| compound | symmetry | theory | result |
|---|---|---|---|
| Ta6Nb3Te2S3 | P21/m | r2SCAN meta-GGA | shear modulus μ 59 GPa; tensile modulus 149 GPa |
| RbNbSBr4 | C2 | r2SCAN meta-GGA | ion-clamped dielectric constant (r²SCAN) 3.86 |